La2Ni3Pd2Au2 intermetallic in Fmm2, orthorhombic was studied in DFT (LDA) (remark: doubtful: it includes the strain energy of another functional's geometry), where its alloy formation enthalpy from the Fmmm parent compounds La2Ni3Pd4 and La2Ni3Au4 equals -20.70 meV atom⁻¹.
La2Ni3Pd3Au intermetallic in Cm, monoclinic was studied in DFT-PBEsol (remark: doubtful: the cell and its end members may not have kept one structure), where its alloy formation enthalpy from the Fmmm parent compounds La2Ni3Pd4 and La2Ni3Au4 equals -10.16 meV atom⁻¹.